When P_Si + H near the HfO2/Si(001) interface (0.4 Å deep in Si, interface 1, top HfO2/Si(001) interface) is calculated with DFT-r2SCAN (remark: one site in one model; includes a wider rearrangement of the stack; the passivant doesn't stay bonded at the defect; not checked against measurements), the defect binding energy (positive if binding is favorable) relative to H_i placed 7.9 Å inside the Si, with the Fermi energy at the VBM of Si is 0.56 eV.